Computed values

| Compound | Space group | System | Method | Result |
|---|---|---|---|---|
| MgCd2HgS4 (magnesium cadmium mercury sulfide) | I-42m, No. 121 | Br atom occupying a S lattice site (Br_S), 1 in 16 | r2SCAN+D3(BJ)-ATM | theoretical widest gap near the Fermi level 1.562 eV; theoretical gap between filled and empty levels 0.000 eV |
| MnRhCoSi (manganese rhodium cobalt silicide) | F-43m, No. 216 | (110) surface plane, 8.1 Å film | GGA-PBEsol | theoretical band gap 0.00 eV |